Simulation summary

- Ca₂SnSiO₆ (space group C2/m, No. 12): rigid-ion Morse (force field) (remark: doubtful: the cell and its end members may not have kept one structure) energy of mixing ΔE_mix (reference states: CaSnO₃ and CaSiO₃, both in space group Cmcm) 22.49 meV per atom